C3Ta2Zr (No. 129) by HSE06 => formation energy -0.84 eV per atom
Al4Ga2N3P3 (No. 156) by PET-MAD-S 1.6 (machine-learned potential) => formation energy -0.70 eV per atom
AsAuBP (No. 25) by r2SCAN => formation energy -0.07 eV per atom
Ca2LaNbO6 (No. 148) by WC => formation energy -3.19 eV per atom
AlGaLa2Zn2 (No. 8) by LDA => formation energy -0.49 eV per atom
AlB2GaP4 (No. 6) by PET-OMat-S (machine-learned potential) => formation energy -0.19 eV per atom
Ba2SeTe (No. 123) by vdW-DF2 => formation energy -2.04 eV per atom
Ag2HgI4 (No. 121) by PET-MAD-S 1.6 (machine-learned potential) => formation energy -0.47 eV per atom